| Formula | Space group | Functional | Formation energy [eV/atom] |
|---|---|---|---|
| GdH4Hf | P4/mmm, no. 123 | r²SCAN | -0.63 |
| As6Ca5Ga2 | Pbam, no. 55 | r²SCAN | -1.13 |
| BiKMnTe | Cmmm, no. 65 | GGA-PBE | -0.32 |
| P4Th2Y3 | P-3m1, no. 164 | r2SCAN+rVV10 | -1.56 |